DFT-r2SCAN gives Zn2SnO4 (P4122) with 12.5% of the Zn sites occupied by Ce (3.1×10²¹ cm⁻³) (periodically repeated neutral dopants, site with 4 O neighbors, r2SCAN lattice constants of the pristine host, no SOC) (remark: not checked against measurements) a mean energy of the minority-spin Ce f level in the conduction band (above the valence band edge) of 5.57 eV, a bottom of the minority-spin Ce f level in the conduction band (above the valence band edge) of 5.02 eV, a top of the minority-spin Ce f level in the conduction band (above the valence band edge) of 6.89 eV, a filling of the minority-spin Ce f level in the conduction band of 0.0 % and a share on Ce of the minority-spin Ce f level in the conduction band of 78 %. DFT-r2SCAN gives ZrO2 [P21/c] (baddeleyite structure, axes a < b < c, β = 99°, in tension along [001], other stresses relaxed) (remark: this method missed its lab check; the functionals may not fail in the same way; the crystal gives way abruptly) an ideal tensile strength (first peak of the true stress) of 15.7 GPa. RPBE//r2SCAN+rVV10 predicts that the reaction GaCl3(g) → GaCl2* + Cl* (dissociative adsorption; GaCl2 goes to the Ge rest atom and Cl to the Ge adatom) at an adatom and the nearest rest atom (bare Ge and bare Ge) on bare Ge(111)-(2×2) surface with adatoms (slab model with a 1.66 nm² lateral cell) (remark: not checked against measurements) has an adsorption energy before reaction (negative if bound) of -0.81 eV and a reaction energy (from the separated reactants to the product) of -0.72 eV. DD-RSH-CAM + a hydrogenic model with r2SCAN's band mass predicts that I replacing Te in rhombohedral bismuth telluride (lattice site of multiplicity 3 and Wyckoff letter a, bonded to 6 Bi, bond lengths averaging 3.27 Å) (remark: spin-orbit coupling matters here, and is left out; this method missed its lab check) has a transition level above valence band (+1/0) of 0.70 eV and a transition level below conduction band (+1/0) of 0.00 eV. one-shot HSE06 on r2SCAN+rVV10 orbitals and geometries predicts that a slab model of the orthorhombic Pbcn Hf0.5Zr0.5O2 (101) surface (free-standing, 8 cation layers) (4.9 x 5.7 x 5.2 Å reference cell for hkl, interleaved Hf and Zr planes, top and bottom surfaces each with 2 H2O adsorbed per 41 Å² cell) (remark: the same calculation in r2SCAN+rVV10 missed its lab check; the bare film is only metastable; it may have no barrier to the lower form; only metastable) has an energy change from the bare film (per H2O taken up, negative if favorable) of -1.551 eV. G0W0@ωB97X-D3(BJ)//ωB97X-D3(BJ) gives gaseous SiMe(OH)2 (name: dihydroxo(methyl)silicon) (remark: not checked against measurements) a binding energy of occupied level 7 (counted from the highest, with levels of like energy grouped) of 13.1 eV, a binding energy of occupied level 8 (counted from the highest, with levels of like energy grouped) of 13.8 eV, a binding energy of occupied level 9 (counted from the highest, with levels of like energy grouped) of 14.0 eV, a binding energy of occupied level 10 (counted from the highest, with levels of like energy grouped) of 14.2 eV, a binding energy of occupied level 11 (counted from the highest, with levels of like energy grouped) of 14.5 eV and a binding energy of occupied level 12 (counted from the highest, with levels of like energy grouped) of 14.6 eV. DFT-r2SCAN gives an Au interstitial defect in alpha-gallium oxide (remark: the guest may have taken a host atom's site) a Bader charge of the Au atom (defect charge +5) of 1.73 e, a Bader charge of the Au atom (defect charge +4) of 1.49 e and a Bader charge of the Au atom (defect charge +2) of 0.92 e. PBEsol ΔSCF on r2SCAN+rVV10 geometries gives a Si atom (bonded to 2 C and 2 Cl) of intact adsorbed SiMe2Cl2 on clean Rh(111) (at a coverage of 1.01/nm²) (remark: not checked against measurements; at best metastable, as a reacted form is lower) a core-level Si 2p3/2 binding-energy shift (relative to Si bonded to 2 C and 2 Cl in gaseous SiMe2Cl2, after adding the adsorbate-free surface's work function) of -0.70 eV.